r2SCAN with independent particles and HSE06's gap, at long wavelengths predicts that gallium niobate (C2/m, no. 12) has an independent-particle birefringence Δn in the long-wavelength limit of 0.069 and an independent-particle refractive index in the long-wavelength limit of 2.01.

r2SCAN with independent particles and HSE06's gap, at long wavelengths predicts that As₂P₂S₄ (C2/c, no. 15) has an independent-particle birefringence Δn in the long-wavelength limit of 0.030 and an independent-particle refractive index in the long-wavelength limit of 2.40.

r2SCAN with independent particles and r2SCAN's gap, at long wavelengths gives KSnGeH (P3m1, no. 156) an independent-particle birefringence Δn in the long-wavelength limit of 0.978 and an independent-particle refractive index in the long-wavelength limit of 3.22.

r2SCAN+rVV10 with independent particles and HSE06's gap, at long wavelengths gives beta-gallium oxide (C2/m, no. 12) an independent-particle birefringence Δn in the long-wavelength limit of 0.023 and an independent-particle refractive index in the long-wavelength limit of 1.86. Experimentally, Ga2O3 (C2/m) has a refractive index of 1.95 (β, at 800 nm, approximate, anisotropy very small).

r2SCAN+rVV10 with independent particles and HSE06's gap, at long wavelengths predicts that Sr₂CuSbI₂ (R3m, no. 160) has an independent-particle birefringence Δn in the long-wavelength limit of 0.364 and an independent-particle refractive index in the long-wavelength limit of 2.51.

r2SCAN+rVV10 with independent particles and HSE06's gap, at long wavelengths predicts that KAuS₂ (C2/m, no. 12) has an independent-particle birefringence Δn in the long-wavelength limit of 1.033 and an independent-particle refractive index in the long-wavelength limit of 2.40.

r2SCAN+rVV10 with independent particles and HSE06's gap, at long wavelengths predicts that rhombohedral BaTiO3 (R3m) has an independent-particle birefringence Δn in the long-wavelength limit of 0.060 and an independent-particle refractive index in the long-wavelength limit of 2.23. As measured, BaTiO3 (P4mm) has a size of the birefringence of 0.064 (single crystal, at 600 nm) and a refractive index of 2.49 (at 514 nm).

r2SCAN with independent particles and HSE06's gap, at long wavelengths predicts that KAsP₂O₈ (P3̄, no. 147) has an independent-particle birefringence Δn in the long-wavelength limit of 0.047 and an independent-particle refractive index in the long-wavelength limit of 1.64.

r2SCAN+rVV10 with independent particles and HSE06's gap, at long wavelengths gives calcium metaborate(I) an independent-particle birefringence Δn in the long-wavelength limit of 0.103 and an independent-particle refractive index in the long-wavelength limit of 1.64.

r2SCAN with independent particles and G0W0's gap, at long wavelengths gives As8O11 (P-1) an independent-particle birefringence Δn in the long-wavelength limit of 0.089 and an independent-particle refractive index in the long-wavelength limit of 1.89.

r2SCAN+rVV10 with independent particles and HSE06's gap, at long wavelengths gives SnF3 (R-3) an independent-particle birefringence Δn in the long-wavelength limit of 0.024 and an independent-particle refractive index in the long-wavelength limit of 1.65.

r2SCAN+rVV10 with independent particles and r2SCAN+rVV10's gap, at long wavelengths gives K₂AgAs (Cmcm, no. 63) an independent-particle birefringence Δn in the long-wavelength limit of 0.486 and an independent-particle refractive index in the long-wavelength limit of 2.70.

r2SCAN with independent particles and r2SCAN's gap, at long wavelengths gives AlSiTe3 (R-3) an independent-particle birefringence Δn in the long-wavelength limit of 0.629 and an independent-particle refractive index in the long-wavelength limit of 3.14.